DFT results

harmonic transition-state theory on r2SCAN+rVV10//rev-vdW-DF2 predicts that the reaction CNH2* → NH2* + C* on Mo(110) (remark: the same calculation in rev-vdW-DF2 missed its lab check on barriers) has a log10(k_f/s⁻¹) at 200 °C of 2.4, a log10(k_f/s⁻¹) at 300 °C of 4.3, a log10(k_f/s⁻¹) at 400 °C of 5.7 and a log10 of the site-normalized backward rate constant in s⁻¹ at unit coverages, 300 °C of -4.1.
rev-vdW-DF2//r2SCAN+rVV10 gives MeOH adsorbed on hydroxylated bixbyite Y2O3(111), with 3.1 bridging OH per nm² (coverage 0.52 per nm², intact) (remark: not checked against measurements; a bond of the surface opens) an adsorbate binding energy E_b (more negative = stronger binding) of -1.05 eV.
optB88-vdW//rev-vdW-DF2 gives the reaction CO2* → CO* + O* on Rh(211) (remark: not checked against measurements) a ΔE_rxn (species adsorbed separately) of -0.70 eV.
DFT-LDA predicts that 2L H-MoTe2 (parallel, AbA BcB) (site order bottom to top, uppercase = anion, E_ext = D/ε0 along +z (up), fixed ions, ΔV = V_vac(top) − V_vac(bottom), bare E_ext drop excluded) (remark: not checked against measurements) has a potential step under an external out-of-plane electric field of -2 V/nm of -2598.5 mV, a potential step under an external out-of-plane electric field of -1 V/nm of -1333.8 mV, a potential step under an external out-of-plane electric field of -0.4 V/nm of -575.2 mV, a potential step under an external out-of-plane electric field of 0 V/nm of -69.4 mV, a potential step under an external out-of-plane electric field of 0.4 V/nm of 436.5 mV and a potential step under an external out-of-plane electric field of 1 V/nm of 1195.0 mV.
LAK on r2SCAN geometries predicts that an In atom (bonded to 6 O; 2.59 Å from the defect) at interstitial H (charge -1; as a hydroxyl; nearest metals In at 2.6 Å, Ga at 2.6 Å, In at 2.8 Å, In at 2.8 Å and In at 3.1 Å) in amorphous In-Ga mixed oxide with a molar In-to-Ga ratio of 3:1 (remark: such values missed their lab check, which had only other elements; a learned potential made the glass; it may ionize in a larger cell; metals trap two of the electrons, and in HSE06 such forms are almost never as stable as charge +1; includes a lasting rearrangement of the glass) has a C_Q(¹¹⁵In) of -215 MHz.
PW6B95-D3(BJ)//ωB97X-D3(BJ) gives Rh(CH2CHCH2)3 + CH3OH → Rh(CH2CHCH2)2(CH3O) + CH3CHCH2 (gas-phase protonolysis) (remark: the same calculation in ωB97M-V missed its lab check on transition metals' reaction enthalpies) a ΔH_r(T = 298 K) of 59.1 kJ mol⁻¹.
BEEF-vdW on rescaled rev-vdW-DF2 geometries gives Sn in place of one Ru atom in the top plane of the Ru(0001) surface (remark: the same calculation in rev-vdW-DF2 missed its lab check on pure metals) a formation energy of substitutional Sn on the Ru site (relative to bulk solid α-Sn and Ru) of -1.67 eV and a seg. energy (ref. like site at depth 4.2 Å, negative favors this site) of -2.38 eV.
PBEsol on HSE06 geometries predicts that the point defect N_O in sapphire (alumina) (charge +2, spin 1/2, about C1 symmetry, nucleus: Al with 6 O at 1.84 to 2.04 Å, 2.88 Å from the atom with the most spin) (remark: the isotropic part lacks core polarization) has an a_iso(²⁷Al) of 15.8 MHz and a b(²⁷Al) = (A_∥ − A_iso)/2 of 2.11 MHz.
DD-r2SCAN predicts that the point defect Au_i in 4H-silicon carbide (total spin moment of 1 μB in the 0 charge state and 0 μB in the -1 charge state, with a metastable structure in the 0 charge state) (remark: one charge is never the lowest (negative U); from an extrapolated curve; such barriers missed their lab check, and real ones can be far lower) has a ΔE_b for hole capture, q = -1 (classical, from potential energy curves along the configuration coordinate) of 2.36 eV.
r2SCAN on r2SCAN+rVV10 geometries predicts that a Hf atom (in C6H17HfN2O; bonded to O and 2 N, and to 2 O of the surface) of the adsorbed product of the step O-Hf(NEtMe)3* + H2O → O-Hf(NEtMe)2(OH)* + HNEtMe (earlier: Hf(NEtMe)4 binds at O-H and loses NEtMe as HNEtMe) on low-cristobalite SiO2 (101) facet terminated by single silanols at 4.9/nm² (areal coverage of 0.61 per square nanometer) (remark: the product may have lower forms) has a ground-state QTAIM charge of Hf of 2.47 e, a q_Bader(Hf) with the core hole (hole charge included) of 2.53 e and an extra electrons in the adsorbate's Bader volumes with the core hole relative to the ground state (overestimate of charge transfer) of 0.21.
rev-vdW-DF2 predicts that the band of the Si-H stretch of SiH bonded to three Si (one mode per cell) at the reacting site after the step SiHCl3(g) → SiCl3* + H* (at the two atoms of one dimer (bare Si and bare Si)) on (2×1) reconstruction of clean Si(001) (cell covering 2.4 square nanometres) (remark: the product may have lower forms) has an average length of the stretching bonds of 1.505 Å.
PBE0-D3(BJ)//ωB97X-D3(BJ) predicts that ion-pair production in the gas phase (e + GaCl(NH3) → Ga(NH3)⁺ + Cl⁻ + e) (remark: not checked against measurements) has a thermochemical threshold E_th(0 K) of 6.24 eV.